DFT results

Crystal & Symmetry & System & Functional & Remark & Result \\
\hline
RP-structured Sr5Ti4O13 & - & (001) film at -2% biaxial strain, space group Ccce, the ideal Ruddlesden-Popper cell's axes a ≤ b & LDA & the same calculation in PBEsol on the r2SCAN+rVV10 structure missed its lab check & high-frequency dielectric constant along a 5.94; b-axis optical permittivity 5.94; ε_∞ along c 5.63 \\
wurtzite-structure ZnO containing 4.17 at.% lithium and 4.17 at.% gallium relative to total cations & - & stress-free, one quasi-random Zn44Li2Ga2O48 cell & r2SCAN & the same calculation in HSE06 missed its lab check & theoretical band-gap energy (counting any defect levels) 1.3 eV \\
F atom adsorbed on the clean Al(111) surface & - & coverage 0.91 per nm² & r2SCAN+rVV10 & this method missed its lab check & E_ad (negative values indicate attraction to the surface) -5.12 eV; energy of adsorption from half an isolated F2 molecule -4.26 eV \\
V3P & P4_2/n, no. 86 & - & rev-vdW-DF2 & not checked against measurements & harmonic Gibbs free energy of formation at 200 °C from solid V and black phosphorus -0.633 eV atom⁻¹; harmonic Gibbs free energy of formation at 300 °C from solid V and black phosphorus -0.625 eV atom⁻¹; harmonic Gibbs free energy of formation at 400 °C from solid V and black phosphorus -0.618 eV atom⁻¹ \\
the reaction Si2Cl6* → 2 SiCl3* on Si-terminated TiSi(210) (axes b < c < a) & - & - & optB88-vdW//rev-vdW-DF2 & not checked against measurements & ΔE_rxn (species adsorbed separately) -2.16 eV \\
gas-phase reaction In(dmamp) → In + dmamp & - & dmamp: 1-dimethylamino-2-methyl-2-propoxo & a collision-limit estimate on r2SCAN-D4//PBE0-D3(BJ) & not checked against measurements; spin-orbit coupling is treated only roughly & log10 of an upper bound on the high-pressure rate constant in s⁻¹ at 200 °C -20.2; log10 of an upper bound on the high-pressure rate constant in s⁻¹ at 300 °C -13.7; log10 of an upper bound on the high-pressure rate constant in s⁻¹ at 400 °C -9.1 \\
F⁻-induced B–O bond scission in the B2O3 model cluster B(OH)2-OB(OH)2 in water & - & 3 further explicit waters, etchant at 1 mol/L, associative path & LC-ωPBE-D3(BJ)/SMD//B3LYP-D4 & this method missed its lab check & free energy of activation ΔG_act (25 °C, max. rise from reactants or any prior minimum) 77.6 kJ mol⁻¹; log10 of the Eyring rate constant per bond (s⁻¹) at 25 °C and 1 M etchant -0.8 \\
amorphous Al2O3 with 7.2 OH per nm² & - & reaction W(CO)6 → W(CO)5* + CO at a full inhibitor layer of (dimethylamino)trimethylsilane (bound by SiMe3(NMe2) + H* → SiC3H9* + C2H7N; 2.7 per nm²), less one molecule per cell,, 1.11 nm² cell, gas at 10 Pa & transition-state theory on rev-vdW-DF2//r2SCAN+rVV10 & not checked against measurements; one patch of a glass that a learned potential made; the slab has a lower form; with estimated vibrations & Arrhenius activation energy referenced to the adsorbed state at 250 °C 1.45 eV; log10 k_fwd (k_fwd in s⁻¹, adsorbed reactant) at 250 °C -2.8; log10 of the rate constant of the reverse reaction in s⁻¹ at 250 °C 2.9; log10 of the reaction probability at 250 °C -15.6 \\
densified SiO2 glass & - & reaction Si-O + HF → Si-F + H-O of one molecule with one Si-O bond, at one 1.62 Å bond picked as typical, with the attacked Si bonded to 4 O, and the leaving O to 2 Si at an angle of 139° to the bond & r2SCAN+rVV10 & this method missed its lab check on reaction energies; the glass is a bond-switching model; the attacked bond doesn't fully break & G(products) − G(reactants) at 25 °C with each gas at 1 bar 1.10 eV; G(products) − G(reactants) at 400 °C with each gas at 1 bar 1.70 eV; G(products) − G(reactants) at 900 °C with each gas at 1 bar 2.48 eV \\
gaseous CoCp & - & name: (cyclopentadienyl)cobalt & B2GP-PLYP-D3(BJ)//ωB97X-D3(BJ) & this method's mean absolute error is over its lab check's limit & ionization energy (adiabatic) 7.06 eV \\
wurtzite-structure GaN containing 12.5 at.% lithium and 25 at.% silicon relative to total cations & - & stress-free, one quasi-random Ga30Si12Li6N48 cell & r2SCAN & not checked against measurements & thickness-mode electromechanical coupling coefficient kt² 1.4 % \\
an O vacancy in amorphous Ga-Zn oxide (Ga:Zn = 1:1) & - & 162-atom sample no. 2 & HISS + transition-state theory with r2SCAN prefactors & a learned potential made the glass; not checked against measurements; corrected for the glass's own relaxation & activation energy of diffusion for the defect in the +2 charge state, 100–400 °C 2.07 eV; log10 of the Arrhenius prefactor of the diffusivity in cm²/s for charge +2 between 100 and 400 °C -1.9 \\
amorphous In-Ga-Zn oxide (In:Ga:Zn = 1:1:2) & - & O atom (bonded to 4 Zn at 1.96 to 2.09 Å), defect-free, quenched sample 3 & r2SCAN & such values missed their lab check; a learned potential made the glass & NQCC C_Q for ¹⁷O 4.58 MHz; quadrupolar asymmetry parameter η_Q 0.39 \\
one extra Cu atom in organosilicate glass (SiCOH) with a 1:1 methyl:Si ratio & - & mean over cells' lowest sites & r2SCAN & not checked against measurements; the glass is a bond-switching model; inside a band & (2+/1+) level relative to the valence band maximum -0.35 eV \\
Rh2Ga9 & Pc, no. 7 & r2SCAN structure, axes b < a < c & r2SCAN + spin-orbit coupling & - & average carrier speed at the Fermi level 5.47 ×10⁵ m/s \\
SiHI2_ad → SiHI_ad + I_ad on δ-Ni2Si (100) (Ni-terminated, axes b < a < c) & - & - & harmonic transition-state theory on r2SCAN+rVV10//rev-vdW-DF2 & the same calculation in rev-vdW-DF2 missed its lab check on barriers; no saddle was found on the path; further bonds break past the saddle & lg(k_fwd/s⁻¹) at 200 °C 12.9; lg(k_fwd/s⁻¹) at 300 °C 13.0; lg(k_fwd/s⁻¹) at 400 °C 13.1; log10 of the reverse rate constant in s⁻¹ at 300 °C, per site at unit coverages 8.3 \\
P42/nmc tetragonal Hf0.5Zr0.5O2, Ga on 6.25% of cation sites, compensating O vacancies on 1.56% of O sites & - & clamped to the polar phase's (111) plane at +3% biaxial strain, in its own lowest orientation, one quasi-random Hf15Zr15Ga2O63 cell & LDA & the same calculation in r2SCAN+rVV10 missed its lab check; the tetragonal cell is distorted, and is tetragonal only on average & energy relative to the monoclinic film 18.4 meV per formula unit \\
breaking of the Y-O bond in a cluster model of Y2O3, YCl2(H2O)-OY(OH)2(H2O), on reaction with HCl in the aqueous phase & - & 3 further explicit waters, etchant at 1 mol/L, its parts already together, a path on which the metal first binds the new group & PBE0-D3(BJ)/SMD//B3LYP-D4 & this method missed its lab check; includes the metal's uptake of water; the metal may hold too few waters; forms with a further bridge, which can be much lower, were left out & Gibbs free energy of the product complex relative to the separated reactants at 25 °C -79.8 kJ mol⁻¹ \\
Cl-loss channel forming C2F5⁻ in DEA to gaseous C2F5Cl & - & parent molecule: chloropentafluoroethane & r2SCAN-D4//ωB97X-D3(BJ) & not checked against measurements & thermochemical onset at 0 K 1.86 eV \\
additional N atom in a-TiSi & - & mean over cells & r2SCAN & not checked against measurements; a site's energy may be too low, if the glass itself settled; a learned potential made the glass & zero-point correction to the solution energy at the most stable site (from N2 gas) 0.02 eV; zero-point correction to the activation energy of diffusion -0.03 eV \\
reaction SiI* + H* → HI* + Si* on Si-terminated tetragonal MoSi2(112) precovered with 7.3 Si per nm² & - & 1.24 nm² cell & harmonic transition-state theory on optB88-vdW//rev-vdW-DF2 & the same calculation in rev-vdW-DF2 missed its lab check on clean surfaces' barriers; the surface itself rearranges; the layer rearranges into a lower form than its reference; an adsorbed state may be short-lived; the search may have missed a lower arrangement of the layer; only an estimate, as no saddle converged & log10 of the forward rate constant in s⁻¹ at 200 °C, per site at unit coverages -14.7; log10 of the forward rate constant in s⁻¹ at 300 °C, per site at unit coverages -10.1; log10 of the forward rate constant in s⁻¹ at 400 °C, per site at unit coverages -6.8 \\
the gas-phase dissociative electron attachment e⁻ + FeF(CO) → FeF⁻ + CO & - & - & ωB97M-V//ωB97X-D3(BJ) & not checked against measurements & thermochemical onset at 0 K -0.32 eV \\
AlSb & - & Mo at an interstitial site (Mo_i) & r2SCAN+rVV10 with HSE06 band edges & a lower state may be missing; spin-orbit coupling matters here, and is left out; less sure for a partly filled d or f shell; a charge may not be stable & (2+/1+) level relative to the valence band maximum 0.16 eV; (2+/1+) level's depth below the conduction band minimum 1.60 eV \\
interstitial O in amorphous Ga2O3 & - & at a site where it rests at charge 0 as a peroxide ion, with O bonded to Ga at 1.92 Å, Ga at 2.08 Å, and O bonded to Ga at 1.89 Å, Ga at 2.10 Å, Fermi level at the conduction band minimum, against ½O2 & DD-PBE0 & a learned potential made the glass; not checked against measurements, and a related check on crystals missed; one site in one model; includes a lasting rearrangement of the glass & defect formation energy E^f[X^q] for q = -2 -3.09 eV \\
ZnSe & F-43m, no. 216 & 90° Shockley partial, Burgers vector 1/6⟨112⟩, line along ⟨110⟩, glide plane (111), core structure: glide set, unreconstructed, dipole array with cores 19 Å apart & HSE06 on r2SCAN geometries & the same calculation in r2SCAN missed its lab check; the structures' cores lie at unlike spacings & mean dislocation core energy difference from the lowest r2SCAN structure, averaged over Se and Zn cores 0.005 eV/Å \\
gaseous SnMe3(OCH2CF3)⁻ & - & doublet, anion of: trimethyl(2,2,2-trifluoroethoxo)tin & ωB97X-D3(BJ) & the ion is at best metastable & shortest Sn–C bond length (central atom to ligand) 2.167 angstrom; center-to-ligand d_max(Sn–C) 2.265 angstrom; d(Sn–O) 2.212 angstrom; minimum bond angle θ(C–Sn–C) 97 degrees; widest C–Sn–C angle 104 degrees; narrowest C–Sn–O angle 89 degrees \\
wurtzite GaN with Mg on 16.7% of the cation sites and Si on 16.7% of the cation sites & - & (0001) film at +2% biaxial strain, one quasi-random Ga32Mg8Si8N48 cell & r2SCAN+rVV10 & - & effective coordination number of nitrogen 3.6; mean bond distance of N to its bonded neighbours 1.921 angstrom \\
non-crystalline Si3N4 with 4.3 surface NH2 and 4.3 surface NH per square nanometer & - & reaction N-H* + Ru(cymene)(chd) → N-Ru(chd)(cymene·H)* (Ru(cymene)(chd) = (1,3-cyclohexadiene)(p-cymene)ruthenium), 1.16 nm² cell & r2SCAN+rVV10 & this method missed its lab check on barriers; a lower path may exist; crowded by its periodic images; its edge-sharing tetrahedra may be unusually reactive; one patch of a glass that a learned potential made; the saddle may be that of another motion; the slab has a lower form & surface reaction barrier starting from the adsorbed state 1.76 eV; E_TS relative to the separated reactants 0.73 eV \\
BF2* dissociation to BF* + F* on B/Mo(321) with 23.4 B atoms/nm² & - & 1.11 nm² cell & rev-vdW-DF2 & this method missed its lab check on clean surfaces' barriers; the layer has a lower arrangement that the search missed; the barrier may be too high, as the path starts above the reactants' lowest state; the surface itself rearranges; the layer rearranges into a lower form than its reference & intrinsic activation energy of the surface step, from the adsorbed reactant 1.10 eV; transition-state destabilization relative to the clean surface, both energies referenced to the gas (positive = less stable) 0.82 eV \\
gas-phase reaction InEt2(hmds) → InHEt(hmds) + C2H4 & - & hmds: bis(trimethylsilyl)amido & transition-state theory on ωB97M-V//PBE0-D3(BJ) & not checked against measurements & log10 of the HPL rate constant k∞ in s⁻¹ at 200 °C -7.2; log10 of the HPL rate constant k∞ in s⁻¹ at 300 °C -3.7; log10 of the HPL rate constant k∞ in s⁻¹ at 400 °C -1.2 \\
gas-phase dissociative electron attachment e⁻ + GaMe2(NEt2) → GaMe2⁻ + NEt2 & - & - & PBE0-D3(BJ)//ωB97X-D3(BJ) & not checked against measurements & thermochemical onset at 0 K 2.34 eV \\
the gas-phase reaction W(OtBu)6 + NH3 → W(NH2)(OtBu)5 + tBuOH & - & - & ωB97M(2)//PBE0-D3(BJ) & not checked against measurements; the barrier from the reactants' complex may be much higher & H_TS − ΣH(separated reactants) at 298 K, one step 181.0 kJ mol⁻¹ \\